one-shot HSE06 on r2SCAN+rVV10 orbitals and geometries predicts that a free-standing (100) film of 6 cation layers cut from monoclinic (P21/c) Hf0.5Zr0.5O2 (Hf and Zr in alternate planes, at -3% biaxial strain, bare) (remark: not checked against measurements; the k-mesh can miss a band edge) has a χ (bulk CBM, two-surface average) of 2.67 eV.
one-shot HSE06 on r2SCAN+rVV10 orbitals and geometries predicts that a substrate-free ZrO2 film 8 cation layers thick, cut parallel to the (112) plane of the tetragonal P42/nmc crystal (Miller indices referred to a 3.6 × 3.6 × 5.2 Å cell, 2 H2O adsorbed per 37 Å² surface cell on each side) (remark: not checked against measurements; it may have no barrier to the lower form; sensitive to the arrangement of H; only metastable; the k-mesh can miss a band edge) has a χ (bulk CBM, two-surface average) of 1.90 eV.
HSE06 on r2SCAN+rVV10 geometries gives a free-standing (001) film of 6 cation layers cut from polar orthorhombic (Pca21) HfO2 (polar axis c, with 1 × (OH⁻ added on the positive face and H⁺ added on the negative face) per 26 Å² cell) (remark: not checked against measurements; sensitive to the arrangement of H; the k-mesh can miss a band edge) an electron affinity (EA) based on the bulk conduction band edge, on the face with positive polarisation charge of 1.50 eV and a bulk-referenced electron affinity (negative polarization face) of 1.33 eV.